Relaxed structures from a DFT study of these cases:
- (tert-butylimido)tris(dimethylamido)tantalum adsorbed on a full inhibitor layer of (dimethylamino)trimethylsilane (bound by SiMe3(NMe2) + H* → SiC3H9* + C2H7N; 2.8 per nm²) on amorphous SiO2 with 4.1 OH per nm²
- the reaction O-H* + Ta(NtBu)(NMe2)3 → O-Ta(NtBu)(NMe2)2* + HNMe2 (Ta(NtBu)(NMe2)3 = (tert-butylimido)tris(dimethylamido)tantalum) at a full inhibitor layer of (dimethylamino)trimethylsilane (bound by SiMe3(NMe2) + H* → SiC3H9* + C2H7N; 2.8 per nm²) on amorphous SiO2 with 4.1 OH per nm²
- the reaction O-H* + Ta(NtBu)(NMe2)3 → O-Ta(NHtBu)(NMe2)3* (Ta(NtBu)(NMe2)3 = (tert-butylimido)tris(dimethylamido)tantalum) at a full inhibitor layer of (dimethylamino)trimethylsilane (bound by SiMe3(NMe2) + H* → SiC3H9* + C2H7N; 2.8 per nm²) on amorphous SiO2 with 4.1 OH per nm²
- the reaction O-[C3H9Si]* + Ta(NtBu)(NMe2)3 → O-Ta(NtBu)(NMe2)2* + [C3H9Si]NMe2 (Ta(NtBu)(NMe2)3 = (tert-butylimido)tris(dimethylamido)tantalum) at a full inhibitor layer of (dimethylamino)trimethylsilane (bound by SiMe3(NMe2) + H* → SiC3H9* + C2H7N; 2.8 per nm²) on amorphous SiO2 with 4.1 OH per nm²
- (tert-butylimido)tris(dimethylamido)tantalum adsorbed on a full inhibitor layer of (dimethylamino)trimethylsilane (bound by SiMe3(NMe2) + H* → SiC3H9* + C2H7N; 2.8 per nm²), less one molecule per cell, on amorphous SiO2 with 4.1 OH per nm²
- the reaction O-H* + Ta(NtBu)(NMe2)3 → O-Ta(NtBu)(NMe2)2* + HNMe2 (Ta(NtBu)(NMe2)3 = (tert-butylimido)tris(dimethylamido)tantalum) at a full inhibitor layer of (dimethylamino)trimethylsilane (bound by SiMe3(NMe2) + H* → SiC3H9* + C2H7N; 2.8 per nm²), less one molecule per cell, on amorphous SiO2 with 4.1 OH per nm²
- the reaction O-H* + Ta(NtBu)(NMe2)3 → O-Ta(NHtBu)(NMe2)3* (Ta(NtBu)(NMe2)3 = (tert-butylimido)tris(dimethylamido)tantalum) at a full inhibitor layer of (dimethylamino)trimethylsilane (bound by SiMe3(NMe2) + H* → SiC3H9* + C2H7N; 2.8 per nm²), less one molecule per cell, on amorphous SiO2 with 4.1 OH per nm²
- the reaction O-[C3H9Si]* + Ta(NtBu)(NMe2)3 → O-Ta(NtBu)(NMe2)2* + [C3H9Si]NMe2 (Ta(NtBu)(NMe2)3 = (tert-butylimido)tris(dimethylamido)tantalum) at a full inhibitor layer of (dimethylamino)trimethylsilane (bound by SiMe3(NMe2) + H* → SiC3H9* + C2H7N; 2.8 per nm²), less one molecule per cell, on amorphous SiO2 with 4.1 OH per nm²

They can include metastable forms and reference structures, such as a clean host or a free molecule. Learned potentials proposed many of the starting structures, and made any amorphous part.

A slab (C14H48N3O60Si31Ta), relaxed in r2SCAN+rVV10 with the first 34 atoms held:
157
Lattice="12.0481 0 0 -0.1842 12.0409 0 0 0 32.5" pbc="T T F"
H 6.495 8.504 6
H 1.397 2.37 6.221
H 5.891 4.253 6.189
H 11.44 11.547 6.236
O 0.269 11.591 6.618
O 0.771 2.226 6.933
O 8.161 3.645 7.092
H 10.633 4.226 7.212
Si 6.606 3.958 7.436
Si 6.571 8.685 7.449
Si 0.771 0.764 7.654
O 7.192 10.182 7.744
H 2.94 4.14 7.884
Si 9.444 3.98 8.027
O 5.941 2.668 8.148
O 7.549 7.546 8.092
O 5.076 8.57 8.086
O 2.237 0.405 8.21
O 6.488 5.182 8.481
O 9.145 0.083 8.704
O 11.695 0.874 8.784
O 9.067 5.368 8.81
O 3.884 10.753 8.875
O 9.703 2.679 8.951
Si 7.654 6.183 8.968
Si 7.948 10.878 9.001
Si 3.326 0.06 9.347
Si 10.2 1.178 9.301
Si 4.285 9.267 9.312
O 8.806 9.659 9.647
O 2.968 8.441 9.835
O 6.863 11.426 10.101
O 5.329 9.28 10.562
O 2.308 11.819 10.685
Si 3.033 4.299 9.33
O 3.069 5.894 9.459
O 4.478 1.156 9.661
Si 5.371 2.505 9.662
O 4.39 3.731 10
O 1.809 3.615 10.148
O 7.296 6.454 10.517
Si 2.868 7.02 10.569
O 6.574 2.612 10.757
O 10.344 1.081 10.904
O 1.417 6.764 11.249
Si 9.183 9.471 11.222
O 10.657 10.013 11.519
O 11.755 3.254 11.565
O 4.127 7.053 11.602
Si 1.325 3.323 11.669
O 9.004 7.952 11.719
Si 7.1 11.48 11.713
O 9.083 3.164 11.809
Si 10.493 2.323 11.934
Si 4.973 8.415 11.932
Si 7.622 2.431 11.977
Si 7.659 7.078 11.956
Si 1.958 0.294 12.115
O 7.951 0.857 12.073
O 8.143 10.334 12.098
O 1.975 1.926 12.203
O 0.262 11.852 12.325
O 6.406 7.958 12.529
O 1.741 4.579 12.637
Si 1.204 6.123 12.729
O 5.846 11.311 12.722
Si 11.361 10.651 12.827
O 4.014 9.276 12.909
O 7.97 5.934 13.038
O 2.663 11.598 13.242
O 11.748 6.105 13.331
O 10.723 1.847 13.449
O 7.105 2.861 13.442
O 0.205 9.424 13.404
O 1.944 7.234 13.675
H 9.336 3.842 13.751
O 10.287 11.307 13.864
Si 3.323 10.306 13.956
H 4.459 3.754 14.267
Si 1.133 8.492 14.352
Si 5.877 11.39 14.367
Si 8.589 5.748 14.522
Si 10.254 0.748 14.559
O 9.284 4.278 14.611
H 5.326 5.263 14.562
O 6.178 0.876 14.814
Si 7.323 2.016 14.841
O 9.758 6.847 14.799
O 8.73 1.201 14.929
Si 11.328 6.475 14.885
O 2.272 9.499 14.904
O 4.447 10.888 14.934
C 4.71 4.497 15.03
O 6.992 10.44 15.02
H 3.771 4.958 15.349
O 0.124 7.779 15.401
H 5.549 7.83 15.392
O 7.488 5.886 15.688
H 11.143 4.487 15.813
O 11.166 0.779 15.87
O 11.679 5.282 15.915
H 7.248 6.768 15.983
H 8.977 8.521 16.029
O 6.991 2.989 16.067
H 4.215 1.565 16.236
C 5.539 8.333 16.364
Si 5.517 3.668 16.494
H 4.541 8.758 16.485
Si 6.836 9.678 16.498
C 8.518 9.023 16.88
C 4.395 2.288 17.033
H 5.655 7.573 17.143
H 9.151 9.876 17.137
H -0.017 10.045 17.115
H 3.428 2.692 17.342
H 1.696 11.423 17.407
H 9.079 3.828 17.486
H 5.354 11.366 17.563
H 8.519 8.334 17.73
Ta 11.386 0.668 17.828
C 6.331 10.927 17.782
H 7.064 11.736 17.841
H 4.831 1.757 17.884
H 6.637 5.402 17.905
H 10.945 8.926 17.907
H 3.13 0.434 18.036
C 5.752 4.774 17.977
H 4.874 5.416 18.095
C 11.571 9.806 18.08
C 2.147 0.018 18.258
H 7.673 2.003 18.415
H 10.487 4.436 18.387
N 1.166 1.079 18.459
C 9.475 4.037 18.481
N 10.779 10.927 18.577
N 10.351 1.788 18.719
H 0.32 9.525 18.779
H 6.274 10.463 18.772
H 5.836 4.17 18.882
H 8.844 4.8 18.946
H 2.052 11.419 19.147
H 2.569 2.396 19.321
C 9.485 2.759 19.328
C 8.069 2.179 19.416
C 1.571 1.988 19.516
H 0.865 2.813 19.586
H 9.333 9.744 19.557
C 10.026 10.57 19.764
H 7.406 2.874 19.937
H 8.077 1.236 19.965
H 9.457 11.428 20.115
H 1.61 1.477 20.489
H 10.695 10.24 20.571
C 9.998 3.07 20.74
H 10.999 3.502 20.697
H 9.337 3.781 21.24
H 10.044 2.156 21.336
